Simulation summary

PdCoNi₂Ge₂ (palladium cobalt nickel germanide) (P6̄m2, no. 187) | r²SCAN | calculated band gap: 0.00 eV